Simulation summary

crystal; space group; case; method; remark; quadrupole coupling eQVzz/h of ¹⁷O [MHz]; net spin on the atom (in its Voronoi cell) [electrons]
theta-Al2O3; -; hydrogen–hydrogen defect pair (H_i–H_i), charge +1, spin 1/2, about C1 symmetry, nucleus: O with 3 Al at 1.78 to 1.92 Å, 2.19 Å from the atom with the most spin; r2SCAN on HSE06 geometries; this charge is never the stable one; 2.80; 0.042
o-HfO2; Pca21, orthorhombic; tantalum incorporated on the hafnium sublattice (Ta_Hf), charge 0, spin 1/2, about C1 symmetry, nucleus: O with 3 Hf at 2.03 to 2.14 Å, 3.47 Å from the atom with the most spin; r2SCAN on HSE06 geometries; the electron may be partly the host's own; 1.68; 0.011